Nb3P4Ta in C2, no. 5; WC (remark: doubtful: it includes the strain energy of another functional's geometry); energy of mixing from NbP and TaP in the I41md structure -1.085 meV/atom
NbP2Ta in Pc, no. 7; WC (remark: doubtful: it includes the strain energy of another functional's geometry); energy of mixing from NbP and TaP in the I41md structure -1.449 meV/atom